Computed values

* clean NiAl(110), F atom (bonded to 2 Al of the surface) of reacted WF6 (split into F5W (on Al and Ni) and F (on Al)), surface concentration Γ = 1.08 nm⁻²: RPBE ΔSCF on r2SCAN+rVV10 geometries (remark: not checked against measurements; other products may be lower) chemical shift of the fluorine 1s binding energy relative to fluorine bonded to tungsten in WF6 vapour, corrected by adding the work function of the adsorbate-free surface -3.67 eV
* bare W(110) vs. amorphous Si3N4, NH2 and NH densities 4.3 and 4.3 nm⁻², initial uptake of trichloro(cyclopentadienyl)hafnium after the inhibitor bis(dimethylamino)dimethylsilane (100 Pa; a full layer wherever it stays), precursor partial pressure 10 Pa: transition-state theory on r2SCAN+rVV10 (no better than guessing on published processes) (remark: this method missed its lab check on sticking probabilities; first steps on ideal surfaces, not a film's selectivity; one patch of a glass that a learned potential made; the slab has a lower form; this approach missed its lab check on selectivity; uptake on W(110) may be too high) log10 of the W(110)/Si3N4 uptake rate ratio at 250 °C -12.4, log10 of the W(110)/Si3N4 uptake rate ratio at 350 °C -10.1
* Pd2 Si1 (P-62m, no. 189), randomly distributed Si_Pd substitutional defects, concentration 18% on the palladium sublattice, 12.2 per 100 sites overall, frozen ions, orientationally averaged: PBEsol + Kubo-Greenwood (remark: not checked against measurements; part may come from the host's own distortion; the lattice partly rebuilt itself on relaxing; a cell changed shape, which a film might not allow) ρ_0 157 uOhm cm, residual resistivity per unit defect concentration 13 μΩ cm per % of sites
* bond scission of adsorbed CCHCHCHCHCC that gives CCCHCHCHCC* and H* on molybdenum (110): optB88-vdW//rev-vdW-DF2 (remark: the same calculation in rev-vdW-DF2 missed its lab check) activation barrier relative to the adsorbed reactant 1.02 eV